Computed values

With GGA-PBE, we obtain for WZr2 (Cmmm) a density of states N(E) averaged over approximately EF ± 0.2 eV of 1.291 states/eV per atom.
Calculations on B1 chromium nitride with HSEsol (remark: not the ground state) yield a magnetization M of 1.49 μB/atom.
Calculations on ordered In0.5Ga0.25Al0.25Sb (Cm) (+4.5% biaxial strain in the (001) plane, other dimensions held) with GGA-PBE yield an E(ε) − E(0) of 35.99 meV per atom and an average of the two in-plane principal stresses (tension taken as positive) of 3.516 GPa.
With GGA-PBE, we obtain for Al3Ir (C2/m) a density of states N(E) averaged over approximately EF ± 0.2 eV of 0.311 states/eV per atom.
Calculations on ordered Sn0.5Ge0.5Se0.5Te0.5 (Pm) (at 1 GPa) with HSE06@PBE yield a calculated band gap of 0.45 eV.
With PBE+U, we obtain for Dy2CrSbO7 (Imma) a mean atomic volume of 12.4 Å³/atom.
With r2SCAN meta-GGA, we obtain for LaBaAlTiO6 (F-43m) (remark: doubtful) a hole effective mass (harmonic mean over directions) of 1.082 m_0.
Calculations on zinc-blende CuCl (F-43m) (+0.75% biaxial strain in the (110) plane) with GGA-PBEsol yield a lowest optical phonon frequency at Γ (imaginary shown as negative) of 177.9 cm^-1.
With GGA-PBEsol, we obtain for SnGeTiSiO8 (Imm2) a mean atomic volume of 9.9 Å³/atom.
With r2SCAN meta-GGA, we obtain for Zr2CTl MAX phase (on the lattice of Zr2CSn) a bulk modulus of 143 GPa.
With DFT-LDA, we obtain for MnCl3 (manganese(III) chloride) (R-3) a maximum spin magnetic moment on a single atom of 3.945 μB.
With GGA-PBEsol, we obtain for MgZn3O4 (P3m1) (+2% biaxial strain in the (0001) plane) a lowest optical phonon frequency at Γ (imaginary shown as negative) of 72.03 cm^-1.